Simulation summary

## Y₃Ge₇ (Cmmm)
PET-OMat-S (machine-learned potential) results
formation energy: -0.5 eV per atom

## C16H12O2 (P21/c)
DD-r²SCANH results
calculated smallest direct gap: 4.032 eV

## AlGa₂As₃ (I4̄m2), -1.2% biaxial strain in the (001) plane
HSE06@PBE results
calculated band gap: 1.7 eV

## RbK2Ag3C6 (C2/m)
r2SCAN meta-GGA results
mean electron effective mass: 0.59 electron masses

## Ga₄AuAgPt₂ (Pm)
MACE-MPA-0 (machine-learned potential) results
formation energy: -0.4 eV per atom

## Ni₅Fe₃ (R3̄m), at 5 GPa
r2SCAN meta-GGA results
lattice constant a: 2.477 Å
lattice constant c: 48.60 Å
density: 8.890 g/cm³
mean distance to the nearest neighbour: 2.473 Å
shortest distance from Fe to its first shell of neighbours: 2.472 Å
longest distance from Fe to its first shell of neighbours: 2.494 Å

## AgAuTi₂ (I4/mmm)
DFT-LDA results
density of states within about 0.2 eV of the Fermi level: 1.315 states/eV per atom
mean Fermi velocity: 3.698 10⁵ m/s

## TlSbF4 (C2)
HSE06 hybrid DFT results
remark: doubtful
hole mass (harmonic mean over directions): 1.659 m_e

## LuCl₃ (P6₃/m)
HSEsol results
calculated smallest direct gap: 5.083 eV

## Y3PdIn5 (P-62m), +0.75% uniaxial strain along [1-100]
HISS results
density of states within about 0.2 eV of the Fermi level: 0.235 states/eV per atom
energy relative to the unstrained cell: 0.474 meV/atom
uniaxial stress, positive in tension: 0.832 GPa

## AlPt₂Mn (Cmmm), +1% biaxial strain in the (010) plane
r2SCAN meta-GGA results
remark: not the ground state
volume: 15 Å³ per atom

## Sc₂LiNaS₄ (P3m1), -1.5% biaxial strain in the (0001) plane
HSE06 hybrid DFT results
strain normal to the (0001) plane: 0.683 %